DFT results

Q: What does DFT (LDA) give for rhombohedral Sn₄S₆SeTe (R3m) (remark: doubtful: it includes the strain energy of another functional's geometry)?
A: The formation enthalpy is -0.42 eV per atom.

Q: What does BEEF-vdW give for tetragonal RhPdNi₂Si₂ (P4mm)?
A: The formation enthalpy is -0.66 eV per atom.

Q: What does rev-vdW-DF2 give for ZrSn3S7Te (P3m1)?
A: The formation enthalpy is -0.73 eV per atom.

Task: estimate the DFT-PBEsol result for MgAlB4 (P6/mmm).
Answer: formation enthalpy -0.16 eV per atom

Q: What does DFT-r2SCAN give for tetragonal SnGeO₄ (I-4)?
A: The formation enthalpy is -1.61 eV per atom.

Q: What does DFT-HSE06 give for hexagonal Pd₂Se (P6₃/mmc)?
A: The formation enthalpy is -0.28 eV per atom.

Task: estimate the DFT-PBEsol result for triclinic KRb₂Pb₂Cl₈ (P-1).
Answer: formation enthalpy -1.45 eV per atom

Q: What does TPSS give for Hf2TiS2Se4 (P-3m1) (remark: doubtful: it includes the strain energy of another functional's geometry)?
A: The formation enthalpy is -1.33 eV per atom.

Task: estimate the rev-vdW-DF2 result for orthorhombic HgSnS₂ (Amm2).
Answer: formation enthalpy -0.27 eV per atom

Task: estimate the TM result for trigonal B₈N₃As₄Sb (P3m1) (remark: doubtful: it includes the strain energy of another functional's geometry).
Answer: formation enthalpy 0.33 eV per atom

Task: estimate the DFT-r2SCAN result for tetragonal CsRb₂RhO₄ (I-4m2).
Answer: formation enthalpy -1.24 eV per atom

Q: What does DFT-HSE06 give for cubic Ca₈Ir (Fm-3m) (remark: doubtful: it includes the strain energy of another functional's geometry)?
A: The formation enthalpy is -0.12 eV per atom.

Q: What does DFT-PBEsol give for triclinic In₂AlGaS₄ (P1)?
A: The formation enthalpy is -0.66 eV per atom.

Q: What does DFT-r2SCAN give for SrNiGe2 (Cmcm)?
A: The formation enthalpy is -0.56 eV per atom.

Q: What does DFT-PBEsol give for C15 TiCo2 (Fd-3m)?
A: The formation enthalpy is -0.35 eV per atom.

Task: estimate the DFT-PBEsol result for NbTe (P63/mmc).
Answer: formation enthalpy -0.12 eV per atom

Q: What does OFR2 give for Ag2PdSe2 (Cmc21)?
A: The formation enthalpy is -0.18 eV per atom.

Q: What does WC give for trigonal Sr₂CoZnO₂S₂ (P3m1)?
A: The formation enthalpy is -1.70 eV per atom.

Q: What does DFT-PBEsol give for tetragonal Ca₄PbO₅ (I4)?
A: The formation enthalpy is -2.60 eV per atom.

Task: estimate the optPBE-vdW result for C4HP5 (P21/c) (remark: doubtful: it includes the strain energy of another functional's geometry).
Answer: formation enthalpy 0.53 eV per atom

Q: What does PET-OMat-S (machine-learned potential) give for orthorhombic IrCoNi₂Al₄ (Amm2)?
A: The formation enthalpy is -0.70 eV per atom.

Task: estimate the DFT-HSE06 result for Pt7Ge3Si (P-6m2).
Answer: formation enthalpy -0.44 eV per atom

Q: What does DFT-r2SCAN give for rhombohedral AlGa₄Sb₃As₂ (R3m)?
A: The formation enthalpy is -0.29 eV per atom.

Q: What does PET-OMAD-S (machine-learned potential) give for hexagonal RbAlPH (P6₃mc)?
A: The formation enthalpy is -0.47 eV per atom.